compound; space group; system; method; share of the lattice thermal conductivity that is tunnelling between modes at 300 K by the Boltzmann equation in a learned potential [%]; share of the heat-carrying phonons' scattering that is by four-phonon collisions at 300 K by the Boltzmann equation in a learned potential [%]; free path beyond which half of the heat is carried at 300 K by the Boltzmann equation in a learned potential [nm]; lattice thermal conductivity along a at 300 K by the Boltzmann equation in a learned potential [W/(m K)]; lattice thermal conductivity along b at 300 K by the Boltzmann equation in a learned potential [W/(m K)]; lattice thermal conductivity along c at 300 K by the Boltzmann equation in a learned potential [W/(m K)]
ScLiSeS; No. 156; temperature: 300, grain: 20; Boltzmann equation in PET-MAD, on a structure that the potential relaxed and DFT didn't; 0.97; 6.3; 46.1; 11.83; 11.83; 6.29
NaAsS2; No. 15; temperature: 300; Boltzmann equation in PET-MAD, on a structure that the potential relaxed and DFT didn't; 36.18; 14.2; 16.7; 0.73; 0.77; 0.62
Ta2Sr3Si2N8; No. 29; temperature: 300; Boltzmann equation in PET-MAD, on a structure that the potential relaxed and DFT didn't; 34.39; 9.1; 16.0; 1.13; 1.16; 1.65
CdTe2; No. 61; temperature: 300; Boltzmann equation in PET-OMAD, on a structure that the potential relaxed and DFT didn't; 41.21; 13.7; 4.6; 0.46; 0.43; 0.47
MoInCu2O4; No. 166; temperature: 300; Boltzmann equation in PET-OMat, on a structure that the potential relaxed and DFT didn't; 0.77; 8.4; 113.9; 17.77; 17.77; 26.08
SnCdBaP2; No. 9; temperature: 300; Boltzmann equation in PET-MAD, on a structure that the potential relaxed and DFT didn't; 2.80; 5.9; 65.6; 3.64; 3.16; 3.04
Nb3Bi2Te5; No. 217; temperature: 300; Boltzmann equation in PET-MAD, on a structure that the potential relaxed and DFT didn't; 2.65; 1.7; 83.5; 5.76; 5.76; 5.76
InHgPS; No. 156; temperature: 300; Boltzmann equation in PET-MAD, on a structure that the potential relaxed and DFT didn't; 1.47; 32.9; 14.8; 3.25; 3.25; 2.03
HfCdN2; No. 122; temperature: 300; Boltzmann equation in PET-MAD, on a structure that the potential relaxed and DFT didn't; 0.62; 7.8; 113.6; 22.79; 22.79; 25.19
AlSiPN4; No. 148; temperature: 300, grain: 20; Boltzmann equation in PET-MAD, on a structure that the potential relaxed and DFT didn't; 2.03; 3.2; 287.4; 38.63; 38.63; 61.33
CsBeP; Pnma; temperature: 300; Boltzmann equation in PET-MAD, on a structure that the potential relaxed and DFT didn't; 2.00; 16.0; 9.4; 0.65; 10.02; 0.68
Pt2La2O7; No. 227; temperature: 300; Boltzmann equation in PET-MAD, on a structure that the potential relaxed and DFT didn't; 3.78; 8.8; 176.1; 14.26; 14.26; 14.26
Bi2BaO6; No. 162; temperature: 300; Boltzmann equation in PET-MAD, on a structure that the potential relaxed and DFT didn't; 3.87; 6.1; 24.4; 5.18; 5.18; 2.54
TaAu2CuTe2Se2; No. 35; temperature: 300; Boltzmann equation in PET-MAD, on a structure that the potential relaxed and DFT didn't; 3.42; 17.5; 90.5; 1.67; 1.55; 1.46
ZrSnSe3; R-3; temperature: 300; Boltzmann equation in PET-MAD, on a structure that the potential relaxed and DFT didn't; 23.00; 11.0; 13.0; 1.01; 1.01; 0.93
Li2HgGeTe4; I-42m; temperature: 300; Boltzmann equation in PET-MAD, on a structure that the potential relaxed and DFT didn't; 2.13; 17.8; 79.1; 2.43; 2.43; 1.82
CoAg2IO6; No. 146; temperature: 300; Boltzmann equation in PET-MAD, on a structure that the potential relaxed and DFT didn't; 13.00; 9.0; 3.5; 2.10; 2.10; 0.93
LaCuO2; R-3m; temperature: 300, grain: 20; Boltzmann equation in PET-MAD, on a structure that the potential relaxed and DFT didn't; 0.86; 20.1; 153.6; 13.84; 13.84; 15.81
TiGeO4; No. 65; temperature: 300; Boltzmann equation in PET-MAD, on a structure that the potential relaxed and DFT didn't; 2.98; 8.3; 18.8; 14.60; 12.12; 25.17
Y3Mg4In7Sn4N18; P3; temperature: 300, grain: 50; Boltzmann equation in PET-MAD, on a structure that the potential relaxed and DFT didn't; 1.00; 3.0; 180.7; 16.88; 16.88; 17.09
LaRh3O6; C2/m; temperature: 300; Boltzmann equation in PET-MAD, on a structure that the potential relaxed and DFT didn't; 1.72; 4.5; 27.4; 29.86; 22.07; 8.25
La2Hf2O7 (lanthanum hafnate); No. 227; temperature: 300; Boltzmann equation in PET-MAD, on a structure that the potential relaxed and DFT didn't; 22.12; 11.5; 11.2; 2.61; 2.61; 2.61
Pd4CuO5; No. 66; temperature: 300; Boltzmann equation in PET-MAD, on a structure that the potential relaxed and DFT didn't; 2.00; 10.0; 101.1; 28.49; 37.96; 37.31
Al2MgGeAs4; No. 121; temperature: 300; Boltzmann equation in PET-MAD, on a structure that the potential relaxed and DFT didn't; 0.29; 9.8; 357.7; 28.97; 28.97; 27.53